Calculated properties

Task: estimate the B2GP-PLYP-D3(BJ)//ωB97X-D3(BJ) result for the gas-phase dissociation MoO2(OEt) → MoO(OEt) + O (remark: not checked against measurements).
Answer: BDE at 0 K 6.57 eV

Task: estimate the rev-vdW-DF2//r2SCAN+rVV10 result for the reaction NH2* + H* → NH3(g) (recombinative desorption) at two neighbouring top atoms (Ga-NH2 and Ga-H) on otherwise H-covered Al0.25Ga0.75N(0001) (H on three top atoms in four, 1.04 nm² cell) (remark: r2SCAN+rVV10 missed its lab check on barriers; one random arrangement of the alloy; the surface rearranged as it relaxed).
Answer: activation barrier 1.42 eV, reverse barrier from the adsorbed products 0.53 eV and effective energy barrier including the desorption step (largest climb from any state to any later state) 2.69 eV

Task: estimate the CCSD(T)//ωB97X-D3(BJ) result for the gas-phase dissociative ionization e⁻ + C3H6 → allyl + H⁺ + 2 e⁻ (parent molecule: propene, allyl: allyl radical).
Answer: reaction threshold energy from thermochemistry at 0 K 17.32 eV

Task: estimate the rev-vdW-DF2 result for a substitutional Si impurity at a lattice site 4.2 Å beneath the (0001) surface of Ru.
Answer: z(Si) − z(top atoms of clean surface) -4.22 Å, displacement Δr of Si from its nominal lattice site 0.03 Å, nearest-neighbor Si–Ru distance 2.64 Å, net Bader charge of Si 0.33 e and maximum host-atom displacement Δr_max 0.03 Å

Task: estimate the HISS result for normal Si-Si bond near the interface between Si(001) and Si₄O₅N₂ (1.0 Å into the Si from interface 1, total charge 0, reaction: among the atoms of Si-Si + HCl, a step that breaks Si-Si and Cl-H and forms Si-H, Si-Cl and Si-H) (remark: one path at one site in one model; not checked against measurements).
Answer: formation energy of the initial state from the neutral site and gas-phase HCl -0.03 eV and relative energy of the final state (zero: separated neutral site and HCl gas molecule) 0.27 eV

Task: estimate the PBEsol ΔSCF on HSE06 geometries result for a Si atom (bonded to 3 Si at 2.35 to 2.36 Å and 1 Ge at 2.38 Å; 8.7 Å into the Si0.75Ge0.25 from the interface) in a stack of nitrided SiO2 on Si0.75Ge0.25(110) strained to Si (remark: atoms' shifts narrowly missed their lab check; one small model of the interface; the frozen core made Si's shifts 12% too large in test molecules).
Answer: Si 2p BE shift (reference: mean peak position inside the Si₀.₇₅Ge₀.₂₅) 0.03 eV, initial-state contribution to the Si 2p core-level shift relative to the mean line inside the Si₀.₇₅Ge₀.₂₅ 0.02 eV and final-state (relaxation) component of the Si 2p chemical shift referenced to the mean peak position inside the Si₀.₇₅Ge₀.₂₅ 0.01 eV

Q: What does r2SCAN with a full core hole give for an O atom (neighbours Zn at 1.93 Å (which has 4 O), In at 2.01 Å (4 O), In at 2.08 Å (6 O)) in amorphous In-Ga-Zn oxide (In:Ga:Zn = 10:1:1) (defect-free, quenched sample 4, 1 eV broadening, energy scale calibrated to ZnO's measured peak) (remark: such values missed their lab check; a learned potential made the glass)?
A: The photon energy at which the O K-edge absorption cross section first reaches 0.25 Mb is 531.28 eV, the O K-edge absorption centroid position in the 528–548 eV window is 538.52 eV, the O K-edge XAS peak position (1st of 4 peaks) is 534.2 eV, the photon energy of O K-edge absorption peak 2 of 4 is 535.4 eV, the oxygen K-edge NEXAFS peak position (3rd peak out of 4) is 538.3 eV and the O K-edge XANES peak energy (peak 4 of 4) is 542.6 eV.

Q: What does r2SCAN+rVV10 give for a shorted capacitor of polar (Pca21) HfO2 (001) between B-ended TiB2(0001) electrodes (8 cation planes thick, AlB2-type TiB2 strained to fit the film, abrupt single-domain model, polarization counted from cubic fluorite, planes counted from the interface that the polarization points away from) (remark: not checked against measurements)?
A: The LDOS at EF (cation plane 7) is 0.0032 per eV per cation and the LDOS at EF (cation plane 8) is 0.073 per eV per cation.

Q: What does r2SCAN + T-matrix and Boltzmann transport give for Siᵢ in B3 aluminum phosphide (defect charge +2, concentration 1e20 cm⁻³, carrier-phonon scattering not included) (remark: this method missed its lab check on dopants that give free carriers; the defect's scattering is probably a little low; rough, as an atom is too loosely held to be harmonic)?
A: The κph at 300 K for a 20 nm phonon-boundary scattering length is 10.3 W/m·K, the κph at 300 K for a 100 nm phonon-boundary scattering length is 19.6 W/m·K and the κph at 300 K for a 1000 nm phonon-boundary scattering length is 29.2 W/m·K.

Q: What does DFT (PBEsol) give for Mo [Im-3m] (in tension along [110], other stresses relaxed) (remark: past the first instability in r2SCAN)?
A: The true axial stress σt under 37.5% tensile strain is 43.9 GPa.

Task: estimate the r2SCAN meta-GGA result for O-vacancy defect near the interface between Al₂O₃ and Si(001) (1.4 Å inside amorphous Al₂O₃ from interface 1 between Al₂O₃ and the upper (001) surface of Si, site with 2 Al + 1 Si coordination) (remark: one site in one model; one charge is only metastable; a lower structure may be missing; the same calculation in HSE06 missed its lab check).
Answer: Et − Ev (+2/+1), Si -0.24 eV

Task: estimate the CCSD(T)//PBE0-D3(BJ) result for the gas-phase reaction GeHI3 → GeHI2 + I.
Answer: bond dissociation enthalpy (BDE) at 298 K 246.6 kJ/mol

Q: What does PBE0-D3(BJ) give for gaseous MoCl5(NH2Me)?
A: The dipole moment is 3.71 D, the HOMO energy level is -7.32 eV, the computed ε_LUMO − ε_HOMO is 2.52 eV, the zero-point energy (ZPE) is 198.1 kJ/mol, the standard-state entropy at 298 K is 478 J/(mol K) and the harmonic frequency of the mode with the highest IR intensity is 379 cm⁻¹.

Q: What does rev-vdW-DF2 with HSE06 band edges give for C_{Ga} in gallium antimonide (using elemental reference phases for the atomic chemical potentials) (remark: an unsure finite-size correction; a lower state may be missing; not checked against measurements)?
A: The energy of defect formation with the Fermi level at the gap centre is 3.98 eV and the equilibrium charge state for a mid-gap Fermi level is 0.00 e.

Task: estimate the r2SCAN meta-GGA result for a Ga atom (bonded to 4 O at 1.81 to 1.88 Å) in amorphous In-Ga-Zn oxide (In:Ga:Zn = 1:1:2) (defect-free, quenched sample 3) (remark: such values missed their lab check; a learned potential made the glass).
Answer: ⁷¹Ga quadrupolar coupling constant C_Q 16.4 MHz and asymmetry parameter η of the electric field gradient tensor 0.76

Q: What does HSE06 hybrid DFT give for a Ga atom (bonded to 4 O at 1.83 to 1.88 Å; 5.2 Å into the β-Ga2O3 from the interface) in a stack of a-SiO₂ on (2̄01)-oriented β-Ga₂O₃ (remark: one small model of the interface)?
A: The IAO partial charge on Ga in the ground state is 1.14 e.